Calculated properties

[DFT-r2SCAN] Ag2Ru2Ti3 in No. 139: net magnetization = 0.00 Bohr magnetons per atom
[DFT-r2SCAN] ZrAgRbTe2S in No. 11: shear modulus G = 18 GPa, Young's modulus E = 45 GPa
[DFT-HSE06] GaScO3 in No. 33: theoretical Eg = 5.37 eV
[DFT-r2SCAN] Ti2HfKN4 in No. 11: bulk modulus B0 = 169 GPa
[DFT-r2SCAN] Sc11ThN12 in C2/m: specific surface energy of the easiest face in its most favourable termination = 0.87 J/m^2, work function ϕ of the energetically favoured termination of the easiest-to-form crystal face = 1.61 eV
[r2SCAN+rVV10] CuSi2N3 in No. 36: D_calc = 4.56 g cm⁻³, energy relative to competing phases = 126 meV/atom, E_coh per atom = 5.61 eV atom⁻¹
[DFT-r2SCAN] In2YBa3O4 in No. 111: shear modulus G = 29 GPa, Young's modulus E = 72 GPa
[r2SCAN+rVV10] TaCs3Te4 in No. 62, (100) slab: γ_surf = 0.27 J/m^2
[DFT-r2SCAN] AlZr4C2 in No. 63, (130) slab: γ_surf = 1.78 J/m^2
[DFT-r2SCAN] Zr6Pb3N4 in No. 194: net magnetization = 0.00 Bohr magnetons per atom
[DFT-HSE06] SrSi4O9 in No. 4: theoretical Eg = 6.56 eV
[r2SCAN+U] Cr2PdO6 in No. 65: volume per atom = 9.9 Å³ per atom
[DFT-r2SCAN] Ca6SnO8 in Fm-3m: D_calc = 3.75 g cm⁻³, energy relative to competing phases = 14 meV/atom, E_coh per atom = 5.54 eV atom⁻¹
[DFT-r2SCAN] RhNi2V5 in No. 115: bulk modulus B0 = 222 GPa
[r2SCAN+rVV10] LiBaAl3N4 in P-1: ΔEf = -1.36 eV atom⁻¹
[DFT-r2SCAN] Z-phase NbCrN: specific surface energy of the easiest face in its most favourable termination = 1.18 J/m^2, work function ϕ of the energetically favoured termination of the easiest-to-form crystal face = 2.67 eV
[DFT-r2SCAN] PdRhP in No. 62, (201) slab: γ_surf = 1.50 J/m^2
[DFT-r2SCAN] Ga7Mn3 in No. 12, (22-1) slab: vacuum work function = 4.08 eV
[DFT-HSE06] SnTiO3 in No. 14: net magnetization = 0.00 Bohr magnetons per atom
[the study of a defect (r2SCAN, against HSE06's band edges)] RbCu3Te2 in P-3m1, Ni on Cu's site: mid-gap defect formation energy in the most favourable chemical-potential limit = 0.68 eV
[r2SCANh] Sr16Ag2Zr3Ti11O48 in P1: theoretical Eg = 1.63 eV
[r2SCAN+rVV10] TiSe5 in Cmcm: E_exf per unit area = 17.7 meV Å⁻²
[DFT-r2SCAN] Sc23AuSe24S24 in No. 1: shear modulus G = 29 GPa, Young's modulus E = 73 GPa
[DFT-r2SCAN] TaTi2Ge2C2 in No. 166: volume per atom = 13.4 Å³ per atom